When NbOs2B6 [Cmcm] is calculated with r2SCAN meta-GGA, the mean atomic volume is 9.3 Å³/atom.
We ran HSE06 hybrid DFT on monoclinic NaLiAl$_{2}$Te$_{4}$ [Pc] and found that its mean atomic volume is 32.5 Å³/atom.